Computed values

Task: estimate the PBEsol on HSE06 geometries result for the Va_N–Zn_Al complex in aluminium nitride (charge +1, spin 1/2, about Cs symmetry, nucleus: Al with 3 N at 1.82 to 1.83 Å, 3.53 Å from the atom with the most spin) (remark: the isotropic part lacks core polarization).
Answer: isotropic ²⁷Al hyperfine coupling a 6.83 MHz and axial ²⁷Al hyperfine coupling b (A∥ = a + 2b) 5.41 MHz

Task: estimate the DD-PBE0 on HSE06 geometries result for the N_O–Hf_Al complex in theta-aluminum(III) oxide (charge -1, spin 1/2, on the Al site with 6 O at a mean 1.93 Å and the O site with 4 Al at a mean 1.93 Å, about Cs symmetry, nucleus: Al with 6 O at 1.80 to 1.97 Å, 3.06 Å from the atom with the most spin, mean of 2 alike) (remark: the isotropic part lacks core polarization).
Answer: isotropic ²⁷Al hyperfine coupling a 58.0 MHz and axial ²⁷Al hyperfine coupling b (A∥ = a + 2b) 1.76 MHz